a 6-atom iron nucleus on the clean ZrN(100) surface (lowest heaped or upright form) was studied in r2SCAN+rVV10 (remark: its magnetic state differs between methods), where its shortest Fe-Fe distance in the cluster equals 2.34 Å, its distance to the nearest surface N atom equals 1.91 Å, its cluster charge by Bader (QTAIM) partitioning equals -0.54 e, its cluster net spin magnetic moment from Hirshfeld analysis equals 17.7 Bohr magnetons and its cluster–support adhesion energy, E$_{adh}$ (gas-phase cluster fixed in the adsorbed geometry as reference, positive for binding) equals 10.04 eV. Within r2SCAN+rVV10, 3-atom Fe cluster on H-covered Si(100)-(2×1), each dimer atom bearing one H (lowest form found, including any reaction with the surface) (remark: an atom lies within the surface; it reacts with the surface, and a lower structure may well be missing) is found to have a shortest Fe-Fe distance in the cluster of 2.46 Å, a distance to the nearest surface Si atom of 2.21 Å, a cluster net spin magnetic moment from Hirshfeld analysis of 6.0 Bohr magnetons and a cluster–support adhesion energy, E$_{adh}$ (gas-phase cluster fixed in the adsorbed geometry as reference, positive for binding) of 7.00 eV.